Crystal  Space group  Case  Method  Result
ZnGa2SiO6  P42/nmc  -  r2SCAN meta-GGA  volumetric mass density 5.37 g cm⁻³; ΔE vs. competing phases 73 meV per atom; energy of cohesion 5.13 eV per atom
CsAs2Cl7  Pnma, No. 62  -  HSE06 hybrid DFT  theoretical minimum direct energy gap 3.98 eV; theoretical SOC-corrected band gap 3.96 eV
HgCs2S2  Pbam, No. 55  -  r2SCAN+rVV10  bulk modulus B0 18 GPa
Fe2O(PO4)  I41md  -  r2SCAN+U  noncollinear stabilization energy relative to the most stable collinear configuration 0.0 meV per magnetic atom; stabilisation energy of non-collinear magnetic order at fixed crystal structure 0.0 meV per magnetic atom; E(lowest coplanar or collinear) − E(noncoplanar) 0.0 meV per magnetic atom; stabilization energy of the most stable spin configuration found, collinear or not, relative to the trial's own configuration 0.0 meV per magnetic atom; resultant moment per magnetic site with spin orientations relaxed 0.00 Bohr magnetons; magnetisation μ₀M with spins free to rotate 0.00 T
pyroxene-type GaBiO3  -  -  r2SCAN+rVV10  volume 13.7 Å³ per atom
Cu3RuSi3  P-3m1, No. 164  -  r2SCAN meta-GGA  volumetric mass density 6.99 g cm⁻³; ΔE vs. competing phases 194 meV per atom; energy of cohesion 4.66 eV per atom; D(EF) 0.26 per eV per atom
Ge2C  P-1, No. 2  -  r2SCAN meta-GGA  total magnetic moment per atom 0.00 μB per atom
BaRuBe12  Fm-3c  -  r2SCAN meta-GGA  rigidity modulus 43.9 GPa; tensile modulus 112 GPa
Ga3LaO6  Pna21, No. 33  -  r2SCAN meta-GGA  volume 13.6 Å³ per atom
Al2DyPBr6  P3, No. 143  -  r2SCAN+rVV10  volumetric mass density 4.10 g cm⁻³; ΔE vs. competing phases 99 meV per atom
Al6Ni4Mn  Immm, No. 71  -  r2SCAN meta-GGA  volumetric mass density 5.32 g cm⁻³; ΔE vs. competing phases 71 meV per atom; energy of cohesion 4.47 eV per atom; D(EF) 0.29 per eV per atom
ReBeN3  C2/m, No. 12  -  r2SCAN meta-GGA  volume 22.7 Å³ per atom
NbMg2N3  Cc, No. 9  (131)-oriented surface  r2SCAN meta-GGA  E_surf 1.27 J/m²
Fe4SiAs3  P63/mmc, No. 194  (30-31)-oriented surface  r2SCAN meta-GGA  E_surf 0.98 J/m²
P2O5  I-4, No. 82  -  r2SCAN meta-GGA  total magnetic moment per atom 0.00 μB per atom
Cr(SO4)F  C2/c  -  r2SCAN+U  ΔEf -2.04 eV per atom